Calculated properties

orthorhombic perovskite barium titanate, iridium substitutional on titanium (IrTi), substitution level 1/6
functional: GGA-PBEsol
net spin moment of the cell: 1 μB
largest spin moment on one atom: 0.446 μB

Mn<sub>2</sub>YPN(100) [Cmcm], t<sub>film</sub> = 7.1 Å
functional: r²SCAN+rVV10
net magnetic moment: 1.25 μB per atom

La2Ir3CuAl4 [C222], neutral Al interstitial, 30-atom cell
functional: rev-vdW-DF2
density of states within about 0.4 eV of the Fermi level: 0.618 states/eV per atom

Hf3NiGe2 [Pnma]
functional: r²SCAN+rVV10
density of states within about 0.4 eV of the Fermi level: 0.530 states/eV per atom

Pd6Au5Al [Immm], (001) surface, 18.7 Å film
functional: r²SCAN
mean distance to the nearest neighbour: 2.646 Å
distance between the film's outermost nuclei: 17.48 Å
shortest distance between two atoms: 2.512 Å

AlGaBa [P4/nmm], neutral gallium antisite on the aluminum site (GaAl), 24-atom supercell, referenced to the pure elements
functional: GGA-PBEsol
formation energy: -0.13 eV

InZnAsTe [R3m]
functional: r²SCAN
hole mass (harmonic mean over directions): 0.375 m_e

SrPt3Ga2 [P6/mmm]
functional: SevenNet-0 (machine-learned potential)
shear modulus (Hill average): 32.59 GPa
Young's modulus (Hill average): 90.33 GPa
elastic constant C11: 159.7 GPa
elastic constant C12: 101.6 GPa
elastic constant C13: 118.3 GPa
elastic constant C33: 213.7 GPa

RhV<sub>4</sub>(001) [C2/m], t<sub>film</sub> = 7.9 Å
functional: HISS
density of states within about 0.2 eV of the Fermi level: 0.633 states/eV per atom

Ga<sub>2</sub>AgNaS<sub>4</sub> [I-4], neutral vacancy on the gallium sublattice (VGa) (site 2 of 2), supercell of 32 atoms
functional: WC
calculated widest gap near the Fermi level: 1.689 eV
calculated gap between filled and empty levels: 0.000 eV

CuCoMo<sub>2</sub>Nb<sub>2</sub>Ti<sub>2</sub> [P-4m2]
functional: GGA-PBEsol
density: 8.333 g/cm³
mean distance to the nearest neighbour: 2.671 Å
mean distance from Co to its 8 nearest neighbours: 2.666 Å
mean distance from Cu to its 8 nearest neighbours: 2.698 Å

NbZr<sub>2</sub>Te<sub>6</sub> [C2/m]
functional: LDA
remark: doubtful: it includes the strain energy of another functional's geometry
formation energy: -0.68 eV per atom

LaMoO4 [C2/c]
functional: r²SCAN
net magnetic moment: 0.17 μB per atom

RuMn<sub>2</sub>C<sub>6</sub>N<sub>6</sub> [P-31m], neutral vacancy on the nitrogen sublattice (VN), supercell of 30 atoms
functional: r²SCAN
remark: doubtful
mean outward shift of the defect site's first shell of neighbours: -0.246 Å
largest shift of a host atom: 1.034 Å

KMnCl3 [P4/mbm]
functional: HSE06
remark: not the ground state
lattice constant a: 7.014 Å
lattice constant c: 5.140 Å
density: 2.632 g/cm³
mean distance to the nearest neighbour: 2.681 Å
shortest distance between two atoms: 2.535 Å
experimental value: KMnCl3 (tetragonal perovskite): density 2.67 g/cm³ (flotation in toluene)

Ca3MgIn [Cmcm]
functional: LDA
density of states within about 0.2 eV of the Fermi level: 0.599 states/eV per atom

SbSeCl [R-3m], sheet, 3 layers
functional: r²SCAN+D4
hole mass (harmonic mean over directions): 2.149 m_e

Zn<sub>6</sub>Au<sub>6</sub>Ca [P6/mmm], neutral zinc antisite on the gold site (ZnAu) (15-fold site), supercell of 39 atoms
functional: r²SCAN+SOC
density of states within about 0.4 eV of the Fermi level: 0.307 states/eV per atom

InZr<sub>4</sub>GeN<sub>2</sub> [P-6m2]
functional: r²SCAN
density of states within about 0.4 eV of the Fermi level: 0.421 states/eV per atom

Hg<sub>2</sub>Au<sub>3</sub>AgO<sub>8</sub> [P-1]
functional: optB88-vdW
remark: doubtful: it includes the strain energy of another functional's geometry
formation energy: -0.41 eV per atom

AlSi2O6 [C222], neutral H interstitial, 36-atom cell, from the pure elements
functional: BLYP
remark: doubtful: it includes the strain energy of another functional's geometry
formation energy: -1.14 eV

delafossite copper indium oxide [R-3m], ruthenium substitutional on indium (RuIn), substitution level 1/7
functional: r²SCAN
lattice constant a: 3.295 Å
lattice constant c: 17.27 Å
mean distance from the doped site to its 6 nearest neighbours: 2.084 Å
change in volume per atom: -1.679 %

B2 potassium fluoride
functional: HSE06
calculated band gap: 8.57 eV
experimental value: KF (phase not stated): band gap 10.8 eV (single crystal, direct)

Co6NiSi7 [C2/m]
functional: HSE06
density of states within about 0.4 eV of the Fermi level: 0.200 states/eV per atom
spin polarisation near the Fermi level: -24.81 %
largest spin moment on one atom: 1.101 μB